* fcc nickel, Heᵢ migration, path: the lowest for long-range travel: DFT-PBEsol migration energy ΔE_m 0.12 eV
* hexagonal titanium silicon carbide (Ti₃SiC₂) in P6₃/mmc, Ag diffusion via vacancies, on Si's site, paired with a vacancy of Si: PBEsol on r²SCAN geometries (remark: the same calculation in r2SCAN missed its lab check; diffusion in real samples may be far faster) activation energy of diffusion with equilibrium vacancies, referenced to bulk Si 3.20 eV
* reaction CO* → C* + O* on Mo(110) precovered with 2.3 acac per nm², 1.75 nm² cell, acac: acetylacetonate: RPBE//rev-vdW-DF2 (remark: the layer has a lower arrangement that the search missed; any barrier to entering the layer is left out) transition-state level on the energy profile, with the gas-phase reactant as zero -0.33 eV
* van der Waals heterostructure of monolayer SnSe₂ on polar monolayer In₂Te₃ (α-In₂Se₃ structure), 2×2 on √3×√3 cells, rotated by 30°, the polar layer strained to fit, the polar layer's dipole away from SnSe2, which lies on its sixfold side: r²SCAN+rVV10 (remark: not checked against measurements) valence-band offset ΔE_v (SnSe₂ minus polar layer) -0.382 eV, valence band maximum of SnSe₂ relative to the vacuum level below the polar layer -5.344 eV, E_CBM(SnSe₂) − E_CBM(polar layer) -0.229 eV, conduction band edge E_c of SnSe₂ with respect to the vacuum level beneath the polar layer -4.260 eV